Calculated properties

r2SCAN predicts that Sc2Pt2Au (space group P4/mbm) has a colour CIELAB (L*) of 76, a colour CIELAB (a*) of 2, a colour CIELAB (b*) of 4 and a colour CIELAB (C*) of 5. r2SCAN gives tetragonal Ni₉GaSb₂ (space group No. 123) a colour CIELAB (L*) of 84, a colour CIELAB (a*) of 0.00, a colour CIELAB (b*) of 11 and a colour CIELAB (C*) of 11. r2SCAN gives tetragonal Mg₄Pd₁₅Sb (space group No. 123) a colour CIELAB (L*) of 82, a colour CIELAB (a*) of 1, a colour CIELAB (b*) of -1 and a colour CIELAB (C*) of 1. r2SCAN+rVV10 predicts that rhombohedral BiSb₃ (space group No. 166) has a colour CIELAB (L*) of 88, a colour CIELAB (a*) of -2, a colour CIELAB (b*) of -3 and a colour CIELAB (C*) of 4.